Computed values

[DFT-PBEsol] C at the Σ7 (321)[-111] symmetric tilt grain boundary in bcc Mo, 1.08 solute atoms per nm² (remark: the same calculation in r2SCAN missed its lab check): impurity segregation energy at its preferred segregation site, relative to its preferred site in bulk molybdenum (negative if bound) = -1.84 eV